Computed values

Mg4HgPbSe4Te2 (Cm), +1.5% biaxial strain in the (010) plane
functional: HSE06
theoretical energy gap: 1.65 eV

Ti2FeNi9 (P4/mmm, tetragonal)
functional: r2SCAN
theoretical energy gap: 0.00 eV

TaMoFe4 (P-3m1, trigonal)
functional: PBEsol
remark: doubtful
theoretical energy gap: 0.00 eV

Sc3HfCd4 (P4/mmm, tetragonal)
functional: PBEsol
theoretical energy gap: 0.00 eV